DFT results

DFT-PBEsol gives TiVO₄ (#65) (+0.8% (100) biaxial strain) a density of states within about 0.2 eV of the Fermi level of 0.476 states/eV per atom, a spin polarisation near the Fermi level of 98.30 %, a largest spin moment on one atom of 0.743 μB, an energy relative to the unstrained cell of 2.303 meV/atom and a mean in-plane stress, positive in tension of 4.622 GPa.

DFT (LDA) predicts that MgSnGe2As4 (Cm) (remark: doubtful) has a density of states within about 0.2 eV of the Fermi level of 0.138 states/eV per atom.